Simulation summary

the H-elimination step cyclo[CH2CH2CH2CH2CHCH]* → cyclo[CH2CH2CH2CHCHCH]* + H* on an Mo(110) slab was studied in rev-vdW-DF2 (remark: this method missed its lab check), where its barrier height from the adsorbed reactant to the transition state equals 0.21 eV and its TS energy vs. gas-phase reactant equals -1.53 eV.

Within rev-vdW-DF2, the reaction NH* → H* + N* on Ni/Si-terminated NiSi(010) (axes b < a < c) (remark: this method missed its lab check) is found to have a barrier height from the adsorbed reactant to the transition state of 1.35 eV.

the elementary step CHNH* + * → HCN* + H* on Ru(0001) was studied in rev-vdW-DF2 (remark: this method missed its lab check), where its barrier height from the adsorbed reactant to the transition state equals 1.26 eV.

Within RPBE//rev-vdW-DF2, O-O bond scission in adsorbed O2 to give 2 O* on Rh(111) precovered by 4.0 Cl nm⁻² (A = 1.01 nm²) is found to have a barrier height from the adsorbed reactant to the transition state of 0.25 eV, a reverse reaction barrier with respect to separately adsorbed products of 2.29 eV and a change in transition-state energy from the clean surface, with both energies relative to the gas of 0.34 eV.